Computed values

With r²SCAN with independent particles and HSE06's gap, where absorption reaches 1 per μm, we obtain for orthorhombic RbNbS3 (space group Cmc21) (gap: HSE06, wavelength: 589, thickness: 500) a photon energy at which the absorption coefficient reaches 1 μm⁻¹ of 1.94 eV.

With r²SCAN+rVV10 with independent particles and HSE06's gap, where absorption reaches 1 per μm, we obtain for rhombohedral SrTiCl6 (space group R-3) (remark: by direct transitions alone, 0.03 eV above the indirect gap) a photon energy at which the absorption coefficient reaches 1 μm⁻¹ of 3.49 eV.

With r²SCAN+rVV10 with independent particles and HSE06's gap, where absorption reaches 1 per μm, we obtain for tetragonal Rb2PdBr4 (space group P4/mmm) a photon energy at which the absorption coefficient reaches 1 μm⁻¹ of 3.59 eV.

Calculations on monoclinic Cd3Ti4S8Cl6 (space group C2/m) with an independent-particle absorption spectrum (r²SCAN+D4, shifted to HSE06's gap) (remark: by direct transitions alone, 0.43 eV above the indirect gap) yield a photon energy at which the absorption coefficient reaches 1 μm⁻¹ of 1.79 eV.

With an independent-particle absorption spectrum (r²SCAN, shifted to HSE06's gap), we obtain for trigonal AlSbI (space group P-3m1) (remark: by direct transitions alone, 0.53 eV above the indirect gap) a photon energy at which the absorption coefficient reaches 1 μm⁻¹ of 2.04 eV.

Calculations on orthorhombic Rb4ZrTe3Se (space group Pnma) (gap: HSE06, wavelength: 589, thickness: 500) with r²SCAN with independent particles and HSE06's gap, where absorption reaches 1 per μm (remark: by direct transitions alone, 0.02 eV above the indirect gap) yield a photon energy at which the absorption coefficient reaches 1 μm⁻¹ of 3.12 eV.

Calculations on orthorhombic ScAcO3 (space group Imma) with an independent-particle absorption spectrum (r²SCAN, shifted to HSE06's gap) yield a photon energy at which the absorption coefficient reaches 1 μm⁻¹ of 6.00 eV, an IPA optical dielectric constant of 4.19, a polarization-dependent absorption edge shift of 0.09 eV, an optical absorption coefficient α at 589 nm of 0.00 per μm, an optical birefringence at 589 nm of 0.031 and a calculated optical absorption edge minus bandgap of 0.28 eV.

Calculations on InTeI (space group P21/c) with an independent-particle absorption spectrum (r²SCAN, shifted to HSE06's gap) yield a photon energy at which the absorption coefficient reaches 1 μm⁻¹ of 2.39 eV, an IPA optical dielectric constant of 6.78, a polarization-dependent absorption edge shift of 0.12 eV and a calculated optical absorption edge minus bandgap of 0.09 eV.

Calculations on tetragonal ReAlSi (space group P4/nmm) (gap: HSE06, wavelength: 589, thickness: 500) with r²SCAN with independent particles and HSE06's gap, where absorption reaches 1 per μm (remark: by direct transitions alone, 0.64 eV above the indirect gap) yield a photon energy at which the absorption coefficient reaches 1 μm⁻¹ of 1.66 eV.

Calculations on monoclinic HfGeAs2Te6 (space group Cm) (gap: G0W0, wavelength: 1064, thickness: 500) with r²SCAN+rVV10 with independent particles and G0W0's gap, where absorption reaches 1 per μm yield a photon energy at which the absorption coefficient reaches 1 μm⁻¹ of 0.60 eV.

Calculations on tetragonal NaCa4Ta3S12 (space group I-42d) with r²SCAN with independent particles and HSE06's gap, where absorption reaches 1 per μm (remark: by direct transitions alone, 0.06 eV above the indirect gap) yield a photon energy at which the absorption coefficient reaches 1 μm⁻¹ of 3.32 eV.

With r²SCAN with independent particles and rev-vdW-DF2's gap, where absorption reaches 1 per μm, we obtain for γ-InSe a photon energy at which the absorption coefficient reaches 1 μm⁻¹ of 0.80 eV.

With r²SCAN with independent particles and r²SCAN's gap, where absorption reaches 1 per μm, we obtain for rhombohedral LuZnPO (space group R-3m) (remark: by direct transitions alone, 1.10 eV above the indirect gap) a photon energy at which the absorption coefficient reaches 1 μm⁻¹ of 2.41 eV.

With r²SCAN with independent particles and HSE06's gap, where absorption reaches 1 per μm, we obtain for cubic Rb3TeF (space group Pm-3m) a photon energy at which the absorption coefficient reaches 1 μm⁻¹ of 3.06 eV.

With r²SCAN+rVV10 with independent particles and HSE06's gap, where absorption reaches 1 per μm, we obtain for hexagonal SrP (space group P-62m) (remark: by direct transitions alone, 0.75 eV above the indirect gap) a photon energy at which the absorption coefficient reaches 1 μm⁻¹ of 1.90 eV.

With an independent-particle absorption spectrum (r²SCAN, shifted to HSE06's gap), we obtain for rhombohedral YOF (space group R-3m) a photon energy at which the absorption coefficient reaches 1 μm⁻¹ of 6.66 eV, an IPA optical dielectric constant of 3.13, a reciprocal dispersive power of 59.7, a polarization-dependent absorption edge shift of 0.63 eV and a calculated optical absorption edge minus bandgap of 0.02 eV.